Simulation summary

When InScMn2O6 [P-3m1] (spins ferromagnetic) is calculated with DFT-PBE (remark: doubtful: it includes the strain energy of another functional's geometry), the formation energy from the elements is -2.14 eV atom⁻¹.
When Sc3NbN4 [Pm-3m] is calculated with PET-OMAD-S (machine-learned potential), the formation energy from the elements is -1.94 eV atom⁻¹.
When YFe3NiC [P6/mmm] is calculated with DFT-PBE, the formation energy from the elements is -0.14 eV atom⁻¹.
When GdCoGeSi2 [Cmmm] is calculated with PBE+U, the formation energy from the elements is -0.57 eV atom⁻¹.
We ran SCAN on SnSiC2 [P63mc] (remark: doubtful: it includes the strain energy of another functional's geometry) and found that its formation energy from the elements is 0.41 eV atom⁻¹.
We ran PET-OMat-S (machine-learned potential) on RuCo2IrSi8 [R3m] and found that its formation energy from the elements is -0.41 eV atom⁻¹.
We ran DFT-PBEsol on CaCdAsI [Pmm2] (remark: doubtful: it includes the strain energy of another functional's geometry) and found that its formation energy from the elements is -0.72 eV atom⁻¹.
When WSeTe [P-3m1] (P-3m1 order with 25% unlike pairs) is calculated with revTPSS (remark: doubtful: it includes the strain energy of another functional's geometry), the formation energy from the elements is -0.30 eV atom⁻¹.
We ran DFT-PBEsol on BaCaZr2O6 [P4/mmm] and found that its formation energy from the elements is -3.28 eV atom⁻¹.
When K2CaH2I2 [P4/mmm] is calculated with SevenNet-0+D3(BJ) (machine-learned potential), the formation energy from the elements is -1.14 eV atom⁻¹.
When Mo2Fe2N [P4/mmm] is calculated with DFT-PBEsol, the formation energy from the elements is -0.10 eV atom⁻¹.
When RuCoAl2 [Fm-3m] is calculated with DFT-PBE, the formation energy from the elements is -0.64 eV atom⁻¹.
We ran PET-OMat-S (machine-learned potential) on Al2NP [R3m] and found that its formation energy from the elements is -0.70 eV atom⁻¹.
We ran PET-OMat-S (machine-learned potential) on InGaAl2P4 [P-4m2] and found that its formation energy from the elements is -0.47 eV atom⁻¹.
We ran DFT (LDA) on Pb2Sb2O5 [P-3m1] and found that its formation energy from the elements is -0.97 eV atom⁻¹.
When TlAuAs2 [P4/mmm] is calculated with DFT-PBEsol, the formation energy from the elements is 0.18 eV atom⁻¹.
We ran SevenNet-0 (machine-learned potential) on B20 CoGe [P213] and found that its formation energy from the elements is -0.24 eV atom⁻¹.
When Pt2Cd3Sn [R3m] is calculated with DFT-PBE, the formation energy from the elements is -0.32 eV atom⁻¹.
When AlBN2 [P-6m2] is calculated with vdW-DF, the formation energy from the elements is -0.70 eV atom⁻¹.
When La3Y3TaNbS14 [P1] is calculated with MACE-MPA-0 (machine-learned potential), the formation energy from the elements is -1.69 eV atom⁻¹.
When Mg3NAs [Pnma] is calculated with PET-OMat-S (machine-learned potential), the formation energy from the elements is -0.75 eV atom⁻¹.
We ran PBE+U on Mg7Dy10Eu3Fe4 [R3m] and found that its formation energy from the elements is 0.07 eV atom⁻¹.
When Al2PAs [R3m] is calculated with MACE-MPA-0 (machine-learned potential), the formation energy from the elements is -0.55 eV atom⁻¹.
In experiments on BaS (Fm-3m), the formation enthalpy is -460.2 kJ/mol (298.15 K). When BaS [F-43m] is calculated with PET-MAD-S 1.6+D3(BJ) (machine-learned potential), the formation energy from the elements is -2.20 eV atom⁻¹.